First-principles data

Q: What does RPBE on rescaled r²SCAN geometries give for the bound N–vacancy pair, with the vacancy on the Si site, in NiSi in Pnma, orthorhombic (N coordinated by 2 Si and 2 Ni, one Ni displaced from its site onto the Si sublattice, vacancy formation energy included, N from NH3 with H2 as by-product, removed Si referenced to elemental Si) (remark: not checked against measurements)?
A: The solution energy (without zero-point energy) is 3.94 eV and the solution energy (with zero-point energy from r2SCAN) is 3.55 eV.

Task: estimate the r2SCAN meta-GGA result for an additional tungsten atom in the amorphous Ta36Si14N50 matrix (geometry-optimized from the largest cavities, site average) (remark: not checked against measurements; a learned potential made the glass; the glass settled further at some sites).
Answer: solution energy (against bulk W) 1.33 eV

Task: estimate the DD-PBE0 on r²SCAN geometries result for an additional ruthenium atom in the amorphous Zn2SiO4 matrix (for q = 0, averaged over cells with only the lowest-energy site of each counted) (remark: not checked against measurements; a learned potential made the glass).
Answer: solution energy (against a free Ru atom) -2.31 eV

Q: What does optB86b-vdW on r²SCAN geometries give for sodium on the cobalt site in cubic CoSi2 in Fm-3m, cubic (remark: not checked against measurements)?
A: The solution energy (against bulk Na and bulk Co) is 4.89 eV.

Q: What does HSE06 on r²SCAN geometries give for an additional ruthenium atom in the amorphous AlN matrix (in charge state +4, E_F = (E_VBM + E_CBM)/2, averaged over the most favourable site per cell) (remark: not checked against measurements; a learned potential made the glass)?
A: The solution energy (against a free Ru atom) is 0.79 eV.

Task: estimate the r2SCAN meta-GGA result for the Co_i defect in V2AlC in P6_3/mmc, hexagonal (remark: not checked against measurements).
Answer: solution energy (against bulk Co) 2.34 eV

Q: What does RPBE on r²SCAN geometries give for an extra Ta atom in amorphous TaC (relaxed from the largest voids, mean over sites) (remark: not checked against measurements; a learned potential made the glass; the glass settled further at some sites)?
A: The solution energy (against bulk Ta) is -0.81 eV.

Q: What does PBEsol on rescaled r²SCAN geometries give for O trapped at a vacancy in Zr in P63/mmc (O next to 5 Zr, including the vacancy's formation, O taken from O2 gas) (remark: not checked against measurements; a site further from the vacancy may bind it more)?
A: The solution energy (without zero-point energy) is -3.56 eV and the solution energy (with zero-point energy from r2SCAN) is -3.54 eV.

Q: What does rev-vdW-DF2 on r²SCAN+rVV10 geometries give for one CO molecule in CH2-bridged OSG (SiCOH) with CH2 at 25% of the bridging sites (modeled as Si32C16O48H32) (guest in the most stable position of one cell, its centre 2.76 Å from the nearest atom of the empty glass, nearest guest–host pair O–H at 2.49 Å) (remark: not checked against measurements; the glass is a bond-switching model)?
A: The solution energy (from the free gas, negative if bound) is -0.28 eV.

Q: What does PBEsol on rescaled RPBE geometries give for the C_i defect in Ni in Fm-3m, cubic (ferromagnetic state, energetically preferred site, 6-fold Ni-coordinated C, CH4 as C source and H2 as by-product) (remark: the same calculation in RPBE missed its lab check on heats of solution)?
A: The solution energy (without zero-point energy) is 1.88 eV and the solution energy (with zero-point energy from RPBE) is 1.34 eV.

Task: estimate the PBEsol on rescaled r²SCAN geometries result for the bound Cl–vacancy pair, with the vacancy on the Mo site, in Mo3Al in Pm-3n, cubic (Cl coordinated by 3 Al and 6 Mo, vacancy formation energy included, Cl referenced to Cl2 gas and removed Mo to elemental Mo) (remark: not checked against measurements).
Answer: solution energy (without zero-point energy) 3.46 eV and solution energy (with zero-point energy from r2SCAN) 3.49 eV

Q: What does optB86b-vdW on r²SCAN geometries give for the Si_C defect in W2C in P-31m, trigonal (energetically preferred inequivalent site, rich-limit μ set by the bulk elements or by vacancies forming spontaneously, secondary compounds excluded) (remark: not checked against measurements)?
A: The solution energy (W-rich, Si from bulk Si) is 3.32 eV and the solution energy (C-rich, Si from bulk Si) is 3.48 eV.

Q: What does r2SCAN meta-GGA give for one Mg interstitial in phosphorus-doped silica glass with one P per eight Si (for q = 0, averaged over cells with only the lowest-energy site of each counted) (remark: not checked against measurements; the glass is a bond-switching model)?
A: The solution energy (against bulk Mg) is -1.42 eV and the solution energy (against a free Mg atom) is -3.13 eV.

Q: What does r²SCAN+rVV10 on r²SCAN geometries give for one excess La atom in hydrogenated a-SiCN at 39 at.% H (in charge state +1, E_F = (E_VBM + E_CBM)/2, averaged over the most favourable site per cell) (remark: not checked against measurements; the glass is a bond-switching model)?
A: The solution energy (against bulk La) is -1.07 eV and the solution energy (against a free La atom) is -5.29 eV.

Task: estimate the r2SCAN meta-GGA result for the Al_Zr defect in ZrB2 in P6/mmm, hexagonal (chemical-potential range limited by precipitation of the pure elements or by vacancies forming spontaneously, without other compounds as competing phases) (remark: not checked against measurements; may not be converged with the cell's size).
Answer: solution energy (Zr-rich, Al from bulk Al) 3.61 eV and solution energy (B-rich, Al from bulk Al) 0.42 eV

Q: What does r2SCAN meta-GGA give for an additional lead atom in the amorphous Si3N4 matrix (for q = 0, averaged over cells with only the lowest-energy site of each counted) (remark: not checked against measurements; a learned potential made the glass; the guest binds to a flaw of the glass in some cells)?
A: The solution energy (against bulk Pb) is 1.67 eV and the solution energy (against a free Pb atom) is -1.14 eV.